DFT results

When the TiOF + F⁻ channel of DEA to gaseous TiOF2 is calculated with r2SCAN-D4//ωB97X-D3(BJ) (remark: not checked against measurements; an electronic state is unsure), the thermochemical reaction threshold ΔE(0 K) is 3.19 eV.
We ran PBE0-D3(BJ)//ωB97X-D3(BJ) on the gas-phase dissociative ionization e⁻ + GeH3(OSiMe3) → GeH2(OSiMe3)⁺ + H + 2 e⁻ (remark: not checked against measurements) and found that its thermochemical reaction threshold ΔE(0 K) is 10.41 eV.
We ran PBE0-D3(BJ)//ωB97X-D3(BJ) on the gas-phase dissociative ionization e⁻ + SnCl3(OiPr) → SnCl3⁺ + OiPr + 2 e⁻ (remark: not checked against measurements) and found that its thermochemical reaction threshold ΔE(0 K) is 11.65 eV.
We ran r2SCAN-D4//ωB97X-D3(BJ) on the gas-phase dissociative ionization e⁻ + SnH2(OMe) → SnH(OMe) + H⁺ + 2 e⁻ (remark: not checked against measurements) and found that its thermochemical reaction threshold ΔE(0 K) is 15.20 eV.
When I atom elimination from PbI4 upon gas-phase electron capture to leave the PbI3⁻ anion is calculated with CCSD(T)//ωB97X-D3(BJ) (remark: not checked against measurements), the thermochemical reaction threshold ΔE(0 K) is -2.78 eV.
When the gas-phase ion-pair formation e⁻ + GaMe3(SMe2) → GaMe3⁻ + Me2S⁺ + e⁻ is calculated with PBE0-D3(BJ)//ωB97X-D3(BJ) (remark: not checked against measurements), the thermochemical reaction threshold ΔE(0 K) is 9.15 eV.
When the gas-phase dissociative ionization e⁻ + InCl2(dmp) → InCl(dmp) + Cl⁺ + 2 e⁻ (dmp: 3-dimethylaminopropyl) is calculated with ωB97M-V//ωB97X-D3(BJ) (remark: not checked against measurements), the thermochemical reaction threshold ΔE(0 K) is 17.25 eV.
We ran CCSD(T)//ωB97X-D3(BJ) on the gas-phase dissociative electron attachment e⁻ + 1,3-C4F6 → CF2CFCFCF + F⁻ (parent molecule: hexafluoro-1,3-butadiene) (remark: not checked against measurements) and found that its thermochemical reaction threshold ΔE(0 K) is 2.12 eV.
When the gas-phase dissociative ionization e⁻ + GeH3(NHMe) → GeH2(NHMe)⁺ + H + 2 e⁻ is calculated with ωB97M-V//ωB97X-D3(BJ) (remark: not checked against measurements), the thermochemical reaction threshold ΔE(0 K) is 9.96 eV.
We ran B2GP-PLYP-D3(BJ)//ωB97X-D3(BJ) on the Mo(O)H + H⁻ channel of DEA to gaseous Mo(O)H2 (remark: not checked against measurements) and found that its thermochemical reaction threshold ΔE(0 K) is 2.41 eV.
We ran PBE0-D3(BJ)//ωB97X-D3(BJ) on the gas-phase dissociative ionization e⁻ + HfCl(OMe)3 → Hf(OMe)3 + Cl⁺ + 2 e⁻ (remark: not checked against measurements) and found that its thermochemical reaction threshold ΔE(0 K) is 18.31 eV.
When the gas-phase dissociative ionization e⁻ + Htriaz → (CH3)2CHNHNNC(CH3)2⁺ + H + 2 e⁻ (parent molecule: 1,3-diisopropyltriazene) is calculated with r2SCAN-D4//ωB97X-D3(BJ), the thermochemical reaction threshold ΔE(0 K) is 9.13 eV.